First-principles data

Eu2ScNbO6 (space group C2/m) by r²SCAN => volume 12.9 Å³/atom
hexagonal Zr<sub>5</sub>Al<sub>3</sub>B (space group P6<sub>3</sub>/mcm, no. 193) by r²SCAN => volume 18.9 Å³/atom